A-type lanthanum oxide by DFT-r2SCAN → enthalpy of formation -3.70 eV atom⁻¹; vs observed: formation enthalpy -1794.1 kJ/mol (298 K)
Pr₂FeCoSi₆ (praseodymium iron cobalt silicide) (space group Cm), (312̄) face, no spin by DFT-r2SCAN → surface energy 1.37 J m⁻²